Within r2SCAN molecular dynamics, the recoil ejection of SiCl from the surface of Si(100)-(2×1) with Cl-saturated dimers (1 Cl on each dimer Si) (one trajectory following a 9.442 eV kick to the entire SiCl group, 25° from the outward normal at a random open azimuth, 3 Si-Si bonds to the surface, Si 1.94 Å beneath the uppermost atom, cell area 1.18 nm², 0 K) is found to have a rise of the SiCl (at 11.48 fs) of 0.54 Å, a rise of the SiCl (at 24.11 fs) of 1.06 Å, a rise of the SiCl (at 39.02 fs) of 1.54 Å, a rise of the SiCl (at 58.67 fs) of 2.03 Å, a rise of the SiCl (at 83.4 fs) of 2.54 Å and a rise of the SiCl (at 111.89 fs) of 3.03 Å.